Simulation summary

When Mn$_2$OF$_2$ (I-42d, #122) is calculated with r2SCAN+U, the largest altermagnetic band splitting is 0.24 eV, the mean altermagnetic spin-splitting energy ⟨ΔE⟩ is 0.043 eV and the energy by which the lowest altermagnetic ordering is favored over its best non-AM competitor is 9.9 meV per magnetic atom.

We ran r²SCAN on LuRu2B2 (I4/mmm) and found that its heat of formation is -0.52 eV per atom.

We ran r2SCAN+U on MgCoO$_2$ (C2/c, #15) and found that its energy relative to the most stable decomposition products is 2 meV/atom.

When rubidium disilicate (P2$_1$/c, #14) is calculated with r2SCAN+rVV10, the calculated density is 3.34 g/cc, the energy relative to the most stable decomposition products is 18 meV/atom and the atomization energy per atom is 5.59 eV per atom. Experiment gives Rb2Si2O5 (amorphous) a density of 3.275 g/cm³.

When CaLu$_2$Te$_4$ (C2/m, #12) is calculated with r2SCAN+rVV10, the atomic volume is 33.5 Å³/atom.

When BiMg$_2$O$_2$(PO$_4$) (Cmcm, #63) is calculated with r2SCAN+rVV10, the heat of formation is -2.54 eV per atom.

We ran PBE on Ba$_2$Bi$_2$O$_5$ (P2$_1$/c, #14) and found that its calculated density is 7.20 g/cc, its energy relative to the most stable decomposition products is -33 meV/atom and its atomization energy per atom is 4.63 eV per atom.

When Li$_3$CoH$_6$ (P2$_1$/c, #14) is calculated with PBE, the magnetization M is 0.00 Bohr magnetons per atom.

We ran r²SCAN on YCuSn (P3m1, #156) and found that its shear modulus G is 48 GPa and its modulus of elasticity in tension is 120 GPa.

When MgMn$_2$TiO$_6$ (R3, #146) is calculated with r2SCAN+U, the site magnetic moment (max.) is 4.06 Bohr magnetons, the magnetisation μ$_{0M}$ is 0.91 T and the energy by which FM order is favored over the best competing order is 1.5 meV per magnetic atom.

When Cs$_4$BeP$_2$ (R-3m, #166) is calculated with r2SCAN+rVV10, the heat of formation is -0.53 eV per atom.

We ran the learned potential PET-MAD, at its own relaxed structure and not DFT's on Tl6HfI10 (P-1) and found that its MLIP-relaxed volume is 47.77 Å³/atom, its ML-potential energy of formation for structures optimised with the same potential is -0.834 eV per atom and its MLIP energy above competing phases (MLIP-relaxed structures) is 37 meV/atom.

When monoclinic lutetium oxyfluoride is calculated with r2SCAN+D4, the atomic volume is 13.2 Å³/atom.

We ran r²SCAN on CoBO$_3$ (R-3c, #167) and found that its B$_0$ is 243 GPa.

When NiPtTe2 (R3m) is calculated with r²SCAN, the atomic volume is 22.0 Å³/atom.

We ran r2SCAN+U on NiCr$_2$GeO$_6$ (R3, #146) and found that its atomic volume is 9.7 Å³/atom.

We ran PBE on RbCaH3 (Pm-3m) and found that its heat of formation is -0.38 eV per atom.

When Rb$_3$YCl$_6$ (P4$_2$/m, #84) is calculated with r2SCAN+rVV10, the atomic volume is 30.1 Å³/atom.

We ran r²SCAN on BaAu$_6$As$_2$ (P4/mmm, #123) and found that its atomic volume is 21.0 Å³/atom.

When CsRbPd$_2$F$_6$ (Fm-3m, #225) is calculated with r²SCAN, the theoretical bandgap energy is 1.88 eV.

We ran r²SCAN on SrSnP (P4/nmm, #129) and found that its atomic volume is 28.7 Å³/atom.

When LiAl$_3$ (P6$_3$/mmc, #194) is calculated with r²SCAN, the atomic volume is 16.0 Å³/atom.

We ran r²SCAN on TiMnSb (F-43m, #216) and found that its calculated density is 6.28 g/cc, its atomization energy per atom is 3.76 eV per atom and its N(E$_F$) is 0.268 per eV per atom.

We ran r²SCAN on HfTaTc$_2$ (Fm-3m, #225) and found that its magnetization M is 0.00 Bohr magnetons per atom.

We ran r2SCAN+U on NaMgFeF$_6$ (Imma, #74) and found that its magnetization M is 0.00 Bohr magnetons per atom.

We ran r2SCAN+rVV10 on TaSbIF$_7$ (P2$_1$, #4) and found that its calculated density is 4.99 g/cc, its energy relative to the most stable decomposition products is 33 meV/atom and its atomization energy per atom is 4.66 eV per atom.

We ran HSE06 on K$_2$NaLaP$_2$ (Ibam, #72) and found that its theoretical bandgap energy is 1.85 eV.

We ran r²SCAN on TaNi$_4$Si$_2$ (P4$_2$/mnm, #136) and found that its calculated density is 9.43 g/cc, its energy relative to the most stable decomposition products is 116 meV/atom, its atomization energy per atom is 5.61 eV per atom and its N(E$_F$) is 0.69 per eV per atom.

We ran HSE06 on LiLaTe$_2$ (R-3m, #166) and found that its theoretical minimum vertical gap between the valence and conduction bands is 2.68 eV.

When gold(I) chloride (P2$_1$/m, #11) is calculated with r2SCAN+rVV10, the heat of formation is -0.28 eV per atom. Experimentally, AuCl (I41/amd) has a formation enthalpy of -35 kJ/mol, or -0.181 eV/atom (298 K).

We ran PBE on Mn$_2$NCl (R-3m, #166) and found that its calculated density is 4.86 g/cc and its atomization energy per atom is 3.96 eV per atom.

When TlFeF6 (R-3) is calculated with r2SCAN+U, the heat of formation is -2.31 eV per atom.